Simulation summary

orthorhombic Ba₂Cu₂In (Immm, #71) was studied in HSE06 (remark: doubtful: this method may have relaxed the cell to another structure than the given one), where its energy of formation equals -0.2 eV/atom.